Relaxed structures from a DFT study of these cases:
- bulk polar (Pca21) Hf0.5Zr0.5O2; ordered alloy, stress-free
- bulk fcc Ir; stress-free
- a shorted capacitor of polar (Pca21) Hf0.5Zr0.5O2 (111) between Ir(111) electrodes; 6 cation planes thick, ordered alloy, fcc Ir strained to fit the film, abrupt single-domain model

They can include metastable forms, forms that only their symmetry keeps from distorting, and reference structures, such as a clean host or a free molecule. Many lattices were held, and may come from another functional. Learned potentials proposed many of the starting structures, and made any amorphous part.

A periodic stack of film and electrode (12 Hf, 35 Ir, 47 O and 12 Zr atoms), relaxed in r2SCAN+rVV10 with its third lattice vector free:
106
Lattice="-3.4862 6.227 0 -7.2698 0 0 -4.0266 -1.5975 29.044" pbc="T T T"
Hf -8.914 3.27 0.124
O -5.371 5.548 0.376
O -8.995 5.286 0.621
O -2.854 1.785 0.729
O -7.088 3.188 1.168
O -7.31 0.397 1.808
O -4.588 3.564 1.762
O -3.799 0.044 2.216
O -9.2 3.45 2.472
Hf -5.348 5.367 2.535
Hf -3.57 2.088 2.714
Zr -9.235 5.54 2.754
Zr -7.415 2.33 2.954
O -1.797 1.06 3.533
O -5.562 1.438 3.524
O -6.552 4.15 3.69
O -3.733 5.029 3.798
O -3.462 2.484 4.796
O -8.705 5.416 4.806
O -7.501 2.406 5.154
Hf -5.554 1.299 5.601
O -5.492 5.553 5.603
Hf -7.176 4.429 5.715
Zr -1.957 1.335 5.76
Zr -3.693 4.445 5.754
O -7.083 0.231 6.401
O -5.342 3.191 6.398
O -3.914 0.575 6.509
O -9.189 3.555 6.726
O -9.125 1.125 7.937
O -6.922 4.65 7.893
O -5.668 1.345 8.138
O -11.214 4.61 8.107
Hf -7.362 0.326 8.6
Zr -3.91 0.31 8.574
Zr -5.53 3.331 8.652
Hf -9.267 3.381 8.749
O -3.662 2.287 9.225
O -7.459 2.622 9.435
O -9.074 5.368 9.366
O -8.122 0.293 10.463
O -5.087 3.81 10.611
O -3.556 0.121 10.719
O -9.434 3.359 10.963
O -5.784 1.238 11.332
Hf -3.854 2.155 11.416
Zr -7.661 2.142 11.556
Zr -8.975 5.376 11.618
Hf -5.46 5.408 11.836
O -7.245 4.176 12.159
O -9.381 1.302 12.487
O -10.764 5.233 12.602
O -4.555 2.775 13.159
O -4.758 -0.229 13.514
O -7.204 2.137 13.668
O -5.632 5.45 13.97
O -9.231 3.472 14.212
Hf -7.369 4.238 14.408
Zr -8.928 1.249 14.635
Hf -5.493 1.324 14.558
Zr -11.098 4.211 14.567
O -7.072 0.074 15.121
O -3.588 1.672 15.224
O -5.677 3.322 15.284
Ir -6.481 0.488 17.178
Ir -7.907 4.95 17.204
Ir -9.062 -0.361 17.324
Ir -3.783 1.418 17.27
Ir -8.477 2.325 17.269
Ir -5.853 3.225 17.311
Ir -10.496 4.096 17.342
Ir -4.897 0.239 19.406
Ir -6.919 1.996 19.433
Ir -7.513 -0.653 19.511
Ir -9.542 1.134 19.477
Ir -11.59 2.892 19.465
Ir -8.948 3.812 19.504
Ir -6.362 4.674 19.469
Ir -5.956 -0.931 21.692
Ir -10.617 -0.052 21.682
Ir -7.984 0.852 21.686
Ir -5.373 1.73 21.681
Ir -10.023 2.614 21.693
Ir -7.403 3.51 21.681
Ir -12.056 4.397 21.681
Ir -4.403 -1.215 23.899
Ir -9.054 -0.335 23.858
Ir -6.438 0.565 23.949
Ir -11.11 1.438 23.915
Ir -8.465 2.342 23.876
Ir -5.866 3.208 23.931
Ir -10.533 4.112 23.899
Ir -9.502 1.154 26.03
Ir -8.967 3.836 26.048
Ir -7.53 -0.628 26.116
Ir -4.881 0.239 26.099
Ir -11.545 2.932 26.077
Ir -13.589 4.726 26.085
Ir -6.969 2.064 26.18
O -12.024 0.16 28.148
O -11.325 2.772 28.098
O -7.452 2.451 28.285
Zr -9.528 1.817 28.812
Hf -14.699 4.623 28.753
Zr -7.858 -1.428 28.86
O -9.491 -0.201 29.012
